{"compound": "In-doped, O-deficient tetragonal HfO₂ (P42/nmc) with In on 6.25% of cation sites and compensating vacancies on 1.56% of O sites", "system": "ε_xx = ε_yy = -2% referred to the polar phase's (001) plane, this phase's own lowest-energy orientation, one SQS realization, Hf₃₀In₂O₆₃", "method": "r2SCAN+rVV10", "remark": "the tetragonal cell is distorted, and is tetragonal only on average", "mean Born effective charge of In [e]": 3.53, "mean Born effective charge of Hf [e]": 5.22, "mean Born effective charge of O [e]": -2.60}
{"compound": "P21/c monoclinic phase of Hf₀.₅Zr₀.₅O₂ with In dopants at 18.8% of cation sites and charge-neutralizing O vacancies at 4.69% of sites", "system": "σ = 0, single SQS configuration, Hf₁₃Zr₁₃In₆O₆₁", "method": "r2SCAN+rVV10", "mean Born effective charge of In [e]": 3.50, "mean Born effective charge of Hf [e]": 5.02, "mean Born effective charge of Zr [e]": 5.20, "mean Born effective charge of O [e]": -2.52}
{"compound": "Hf₀.₅Zr₀.₅O₂:(In,Ta) in the polar Pca2₁ phase, on 12.5% and 12.5% of cation sites respectively", "system": "σ = 0, single SQS configuration, Hf₁₂Zr₁₂In₄Ta₄O₆₄", "method": "r2SCAN+rVV10", "mean Born effective charge of In [e]": 3.68, "mean Born effective charge of Hf [e]": 5.26, "mean Born effective charge of Zr [e]": 5.35, "mean Born effective charge of Ta [e]": 6.25, "mean Born effective charge of O [e]": -2.61}
{"compound": "monoclinic (P21/c) HfO2 with In on 12.5% of the cation sites and compensating vacancies on 3.12% of the O sites", "system": "stress-free, one quasi-random Hf28In4O62 cell", "method": "r2SCAN+rVV10", "mean Born effective charge of In [e]": 3.52, "mean Born effective charge of Hf [e]": 5.07, "mean Born effective charge of O [e]": -2.52}
{"compound": "In-doped, O-deficient tetragonal ZrO₂ (P42/nmc) with In on 6.25% of cation sites and compensating vacancies on 1.56% of O sites", "system": "ε_xx = ε_yy = +2% referred to the polar phase's (111) plane, this phase's own lowest-energy orientation, one SQS realization, Zr₃₀In₂O₆₃", "method": "r2SCAN+rVV10", "remark": "the tetragonal cell is distorted, and is tetragonal only on average", "mean Born effective charge of In [e]": 3.55, "mean Born effective charge of Zr [e]": 5.35, "mean Born effective charge of O [e]": -2.66}
{"compound": "Pca2₁ Hf₀.₅Zr₀.₅O₂ with 12.5% In on cation sites, compensated by vacancies on 3.12% of O sites", "system": "σ = 0, single SQS configuration, Hf₁₄Zr₁₄In₄O₆₂", "method": "r2SCAN+rVV10", "mean Born effective charge of In [e]": 3.57, "mean Born effective charge of Hf [e]": 5.18, "mean Born effective charge of Zr [e]": 5.27, "mean Born effective charge of O [e]": -2.59}